Experimentally, Ba2LiOsO6 (Fm-3m) has a = 8.105 Å (double perovskite). Within PBE, Ba2LiOsO6 [Fm-3m] is found to have a cell parameter a of 8.182 Å.

Within PBE+D3(BJ), an As dopant on a S site (next to 3 Mo) in molybdenum vanadium sulfide (MoVS$_4$) [#187] (doped with 6.25% arsenic) is found to have a cell parameter a of 3.156 Å, a c-axis lattice parameter of 11.64 Å, an avg. dopant–NN distance (3 neighbors) of 2.544 Å and a change in average atomic volume of -0.625 %.